DFT results

bare InAs(111)B-(2×2), reaction H2S(g) → SH* + H* (dissociative adsorption) at two atoms of one trimer (bare As and bare As), 1.92 nm² cell by ωB97M-V//r²SCAN+rVV10 (remark: not checked against measurements) -> binding energy before reaction (negative if bound) -0.27 eV
clean Ge(001)-2×1, reaction AsH2C(CH3)3(g) → AsHC(CH3)3* + H* (dissociative adsorption) at the two atoms of one dimer (bare Ge and bare Ge), 2.56 nm² cell by rev-vdW-DF2//r²SCAN+rVV10 (remark: not checked against measurements) -> binding energy before reaction (negative if bound) -1.03 eV, ΔE_rxn from the separated reactants to the product -1.51 eV
Si(100)-(2×1):OH,H with one OH and one H per dimer and the OH groups aligned along one side of the row, reaction O-H* + SiMe3(NMe2) → O-SiMe3* + HNMe2 (first ligand exchange), 1.18 nm² cell by ωB97M-V//r²SCAN+rVV10 with a CCSD(T) cluster correction (remark: not checked against measurements) -> binding energy before reaction (negative if bound) -0.79 eV, ΔE_rxn from the separated reactants to the separated products -1.00 eV, reaction energy ΔE, separated reactants → adsorbed products (before desorption) -1.34 eV, product desorption energy 0.34 eV
α-cristobalite SiO2(101) slab terminated with F at an areal density of 4.9 nm⁻², etch step (*O)3SiF + H(g) → (*O)2SiHF + *O• (H• breaking the Si-O back bond, from the Si side), 1.63 nm² cell by HSE06-D3(BJ)//r²SCAN+rVV10 (remark: not checked against measurements) -> binding energy of the reactant to the surface (negative if bound) -0.02 eV, reaction energy ΔEr (product relative to isolated reactants) 1.88 eV
clean silicon (001) 2×1 surface with one arsenic atom in the nearest like top-layer site not bonded to the site, reaction SiH2Cl2(g) → SiHCl2* + H* (dissociative adsorption) at the two atoms of one dimer (bare Si and bare Si), 2.36 nm² cell by r²SCAN+rVV10 (remark: not checked against measurements) -> binding energy before reaction (negative if bound) -0.39 eV, ΔE_rxn from the separated reactants to the product -2.43 eV
Si0.5Ge0.5(100)-(2×1):H (one H per dimer atom), etch step (*Si)Ge(OH)3 + H2O(g) → *SiH + Ge(OH)4(g) (H2O breaking the last Ge-Si back bond; once the site has reacted with 2 H2O), at the Ge that starts bonded to O at 1.78, O at 1.79, O at 1.80 and Si at 2.39 Å, whose 2.39 Å bond breaks, 1.22 nm² cell by HSE06-D3(BJ)//r²SCAN+rVV10 (remark: not checked against measurements; one random arrangement of the alloy) -> binding energy of the reactant to the surface (negative if bound) -0.43 eV
β-Si3N4(0001) with a mixed termination of 6.0 NH2 nm⁻² and 6.0 NH nm⁻², etch step (*N)2(*NH)Si(SH) + H2O(g) → (*N)2(*NH)Si(OH) + H2S(g) (H2O replacing SH), 1.50 nm² cell by HSE06-D3(BJ)//r²SCAN+rVV10 with a ωB97M-V cluster correction (remark: not checked against measurements) -> binding energy of the reactant to the surface (negative if bound) -0.38 eV, ΔE (separated reactants → separated products) -0.61 eV, energy of the adsorbed products relative to the separated reactants -0.98 eV, desorption energy of the gas-phase product 0.37 eV